## C (Fd-3m), As on C's site next to interstitial C, charge 0, spin 1/2, about Cs symmetry, nucleus: C with 4 C at 1.45 to 1.58 Å, 2.22 Å from the atom with the most spin, mean of 2 alike
r2SCAN on HSE06 geometries results
remark: its atoms moved far from the named sites; in a test radical the isotropic part was over 25% off the all-electron value
A$_{iso}$(¹³C): 70.5 MHz
¹³C anisotropic hyperfine parameter b (A∥ = a + 2b): 5.63 MHz

## 4H-SiC (P63mc), Be on Si's site, 4H polytype, charge -1, spin 1/2, on the hexagonal site of Si, about Cs symmetry, nucleus: C with 4 Si at 1.88 to 1.90 Å, 2.95 Å from the atom with the most spin
HSE06 results
A$_{iso}$(¹³C): 11.5 MHz
¹³C anisotropic hyperfine parameter b (A∥ = a + 2b): 4.29 MHz
spin density integrated over the atom's Voronoi cell: 0.038 electrons
l = 0 projected spin population in the atom's PAW sphere: 0.002 electrons
integrated p spin density inside the atomic PAW sphere: 0.022 electrons

## HfZrO$_{4}$ (Pc), carbon-on-oxygen substitution adjacent to a silicon-on-hafnium substitution (C$_{\mathrm{O}}$–Si$_{\mathrm{Hf}}$), polar orthorhombic phase, Hf and Zr in alternate (001) planes, charge -1, spin 1/2, on the O site with 2 Hf and 2 Zr at a mean 2.19 Å, about C1 symmetry, nucleus: C with 1 Si at 1.87 Å, 2 Zr at 2.33 to 2.44 Å and 1 Hf at 2.35 Å, part of the defect and with the most spin
r2SCAN on HSE06 geometries results
remark: this charge is never the stable one; in a test radical the isotropic part was over 25% off the all-electron value
A$_{iso}$(¹³C): 114 MHz
¹³C anisotropic hyperfine parameter b (A∥ = a + 2b): 61.5 MHz